Calculated properties

Formula & Symmetry & System & Functional & μ$_{n}$ computed using full matrix elements [cm2/V·s] \\
\hline
rubidium cadmium chloride & Pnma, No. 62 & carriers: electrons & full matrix elements in PBEsol, on HSE06's bands & 36 \\